compound  space group  theory  remark  result
Ba2LaV3O11  P21/c, #14  r2SCAN meta-GGA  -  principal EFG component V_zz at the La site -7.18 ×10²¹ V/m²; (V_xx − V_yy)/V_zz at the La site 0.65; abs(C_Q) for La 35.8 MHz; maximum lanthanum nuclear quadrupole resonance (NQR) frequency 7.32 MHz
CaSc2GaO  P4/mmm, #123  r2SCAN meta-GGA  -  average Bader volume of Ca 12.8 Å3; average Bader volume of Sc 13.3 Å3; average Bader volume of Ga 37.0 Å3; average Bader volume of O 12.7 Å3
YRuIrP2  I-4m2, #119  r2SCAN meta-GGA  -  average interband contribution to Im(ε) in the 800–2500 nm range 23
Rh2MoO6  P42/mnm  r2SCAN meta-GGA  -  L* (CIELAB colour) 70; redness (a*) 5; CIE b* 13; chroma C* 14
RbBiMnCl6  P-31c, #163  HSE06 hybrid DFT  -  theoretical band gap 4.77 eV
Sr5GeSi2  I4/mcm  r2SCAN meta-GGA  -  volume-normalised absorption cross-section of a small spherical particle in water over 400–700 nm 14 μm²/μm³; volume-normalised absorption cross-section of a small spherical particle in water over 700–1350 nm 3.9 μm²/μm³
Sc2MgZr  P4/mmm, #123  r2SCAN meta-GGA  -  ΔH_f -0.03 eV atom⁻¹
CH3NdO7S  P43, #78  r2SCAN+rVV10  -  ΔE(VB1–VB2) 0.06 eV
HfSb  Cmcm, #63  r2SCAN meta-GGA  -  unscreened Drude plasma frequency ħω_p 2.28 eV; smallest principal value of unscreened ħω_p 2.20 eV; first (lowest) plasmon energy 17.81 eV; opaque-surface solar absorptance α_sol 50 %; daylight transmission at 10 nm thickness 24 %; spectral extent of optical hyperbolicity 0.00 eV
CsAgF3  I4/mcm  r2SCAN meta-GGA  -  average Bader volume of Cs 31.7 Å3; average Bader volume of Ag 14.9 Å3; average Bader volume of F 14.2 Å3
MgZnPdF6  P-31c, #163  r2SCAN meta-GGA  -  largest sphere-integrated spin magnetisation 1.46 μB; splitting between spin-up and spin-down bands averaged over the top 1 eV of filled states 0.005 eV; average spin splitting in the lowest 1 eV of unoccupied states 0.004 eV; energy of the most stable non-altermagnetic spin configuration with respect to the most stable altermagnetic one 2.0 meV per magnetic atom
C14H14N2S3  P-1, #2  r2SCAN+rVV10  -  ΔH_f 0.02 eV atom⁻¹
Ca2RhN2  C2/m, #12  r2SCAN meta-GGA  -  average volume per atom 15.8 Å^3/atom
CsIn3  I-4m2, #119  r2SCAN meta-GGA  -  bulk elastic modulus 25 GPa
NaPuWO4(SO4)  I-4, #82  HSE06 hybrid DFT  -  theoretical band gap 3.15 eV
Pd8InAl2  C2/m, #12  r2SCAN meta-GGA  metallic, and in good metals electrons carry most of the heat  Pugh's ratio B/G 3.47; longitudinal sound velocity v_L 4.70 km s⁻¹; sound velocity v_T (shear mode) 2.15 km s⁻¹; average sound velocity 2.42 km s⁻¹; Debye temperature (Θ_D) 292 K; κ_ph,min 0.82 W/(m K)
K3CeNp2Te6  C2/m, #12  r2SCAN+rVV10  -  magnetic moment per atom 0.75 μB/atom
Cs2PbCl4  I4/mmm, #139  r2SCAN+rVV10  -  electron DOS mass m_de 0.90 m0; conduction-band effective DOS at 300 K 2.1e+19 cm^-3; energy difference between the first and second conduction bands 0.00 eV; m_h* 0.36 m0; hole DOS effective mass 1.1 m0; effective density of states in the valence band at 300 K 2.8e+19 cm^-3
TiV14W  Cmmm, #65  r2SCAN meta-GGA  -  magnetization 0.073 T; electron spin polarisation at ε_F 5 %
HfTi5Mn4  P4/mmm  r2SCAN meta-GGA  -  site-resolved magnetic moment (Hf) 0.11 μB
Fr2LiYbCl6  Fm-3m, #225  r2SCAN+rVV10  -  theoretical band gap 0.54 eV
Ba3Ga2GeSi  Imm2  r2SCAN meta-GGA  -  average interband contribution to Im(ε) in the 800–2500 nm range 10
CaYRh2  P4/mmm  r2SCAN meta-GGA  -  principal EFG component V_zz at the Ca site 0.04 ×10²¹ V/m²; (V_xx − V_yy)/V_zz at the Ca site 0.00; abs(C_Q) for Ca 0.043 MHz; maximum calcium nuclear quadrupole resonance (NQR) frequency 0.009 MHz; principal EFG component V_zz at the Y site -0.72 ×10²¹ V/m²; (V_xx − V_yy)/V_zz at the Y site 0.00
Co7Ga3  C2/m, #12  r2SCAN meta-GGA  -  ΔH_f -0.11 eV atom⁻¹